{"compound": "cubic IrAl", "space_group": "Pm-3m", "system": "freestanding 0.64 nm (110) film, slab of 3 atomic layers, ordered Cl adlayer (7.9 atoms/nm²) on the top surface", "method": "DFT-r2SCAN", "remark": "not checked against measurements; the adsorbed atoms are so close that they probably repel and overlap", "[E(slab + n Cl) − E(slab) − (n/2) E(Cl2)]/n without ZPE [eV]": -1.77}
{"compound": "one adsorbed Mo atom at a step along the close-packed direction of Mo(110) with an alternating Mo–Co edge", "method": "DFT-PBEsol", "remark": "the same calculation in r2SCAN+rVV10 missed its lab check on metal adatoms; the added element's arrangement is assumed", "Ead at the lower side of the step edge (isolated-atom reference, negative = stable) [eV]": -6.490}
{"compound": "ionizing electron–HNiPr2 collision producing CH3CHNHCH(CH3)2 + CH3⁺ + 2e in the gas phase", "system": "parent molecule: diisopropylamine", "method": "B2GP-PLYP-D3(BJ)//ωB97X-D3(BJ)", "remark": "this method's mean absolute error is over its lab check's limit", "thermodynamic threshold energy at 0 K [eV]": 13.07}
{"compound": "InGaZnO4 (amorphous, quench rate = 270 K/ps)", "system": "O atom (bonded to 2 In and 1 Ga at 1.84 to 2.19 Å), non-defective cell, melt-quench realization 3", "method": "LAK on r2SCAN geometries", "remark": "such values missed their lab check; a learned potential made the glass", "¹⁷O quadrupolar coupling constant C_Q [MHz]": 3.86}
{"compound": "aqueous cleavage of the Si-Si bond of SiH3-SiH3 (a cluster model of silicon) by F⁻ with NH4⁺", "system": "associative reaction path, 1 M etchant as a preformed complex, 3 added explicit waters", "method": "ωB97M-V/SMD//B3LYP-D4", "remark": "this method missed its lab check; the change with temperature is unreliable; rough, as its top isn't a saddle", "free energy of activation ΔG_act (80 °C, max. rise from reactants or any prior minimum) [kJ mol⁻¹]": 97.5, "log10 of the Eyring rate constant per bond (s⁻¹) at 80 °C and 1 M preassociated etchant": -1.6}
{"compound": "gas-phase reaction CH3N(CH3)CCH → CH3NCCH + CH3", "method": "a collision-limit estimate on ωB97M-V//PBE0-D3(BJ) with Lindemann falloff", "remark": "not checked against measurements", "upper-limit log10 k (k in s⁻¹) at 300 °C with 100 Pa of N2 as bath gas": -6.6}
{"compound": "amorphous In-Ga oxide (In:Ga = 1:1)", "system": "In atom (bonded to 5 O and 1 H; to 6 O without the defect; 2.05 Å from the defect) at an O vacancy holding one H (charge -1; as H on metal; the missing O was bonded to 4 In; nearest metals In at 2.1 Å, In at 2.3 Å, In at 2.3 Å, In at 2.6 Å and Ga at 3.1 Å)", "method": "DFT-r2SCAN", "remark": "such values missed their lab check, which had only other elements; a learned potential made the glass; it may ionize in a larger cell; metals trap two of the electrons, and in HSE06 such forms are almost never as stable as charge +1", "quadrupole coupling constant C_Q of ¹¹⁵In [MHz]": 193, "EFG tensor asymmetry": 0.84}
{"compound": "Mn–Mo pair (neutral atoms, isolated)", "system": "collision treated classically, repulsive wall only, lowest state found, as a function of relative translational energy", "method": "scalar-relativistic MP2", "remark": "not checked against measurements; less sure, as one determinant describes the pair poorly; far from CCSD(T), as second order isn't enough", "momentum-transfer cross section at 100 eV [Å²]": 3.49, "momentum-transfer cross section at 300 eV [Å²]": 2.32, "momentum-transfer cross section at 1000 eV [Å²]": 1.35, "momentum-transfer cross section at 3000 eV [Å²]": 0.705}